According to r2SCAN+rVV10, FrAlPo2 [C2/c] has an energy separation ΔE to the next valence band of 0.16 eV.
According to r2SCAN, monoclinic K3GaF6 (potassium hexafluorogallate) [P2_1/c, No. 14] has an energy separation ΔE to the next valence band of 0.00 eV.
At the r2SCAN+rVV10 level, trigonal GeAtBr [P3m1, No. 156] shows an energy separation ΔE to the next valence band of 0.46 eV.
According to r2SCAN+rVV10, trigonal BiI3 (bismuth triiodide) [P-31m, No. 162] has an energy separation ΔE to the next valence band of 0.00 eV.
At the r2SCAN+rVV10 level, monoclinic BiCa4AsBr2 [P2/m, No. 10] shows an energy separation ΔE to the next valence band of 0.26 eV.
At the r2SCAN level, monoclinic Ba2Ta6O21Se2 [C2/m, No. 12] shows an energy separation ΔE to the next valence band of 0.02 eV.
At the r2SCAN level, rhombohedral RhInSr3O6 [R-3c, No. 167] shows an energy separation ΔE to the next valence band of 0.00 eV.
At the r2SCAN+rVV10 level, monoclinic Tl2Ge3Br8 [C2/m, No. 12] shows an energy separation ΔE to the next valence band of 0.46 eV.
According to r2SCAN, orthorhombic Sn2Ca3S7 [Pbam, No. 55] has an energy separation ΔE to the next valence band of 0.00 eV.
According to r2SCAN, monoclinic Tl2Rb3CsF6 [C2/m, No. 12] has an energy separation ΔE to the next valence band of 0.00 eV.
At the r2SCAN level, CaAu2O4 [I41/a] shows an energy separation ΔE to the next valence band of 0.00 eV.
According to r2SCAN+rVV10, Ti(SO4)2 [C2/m] has an energy separation ΔE to the next valence band of 0.02 eV.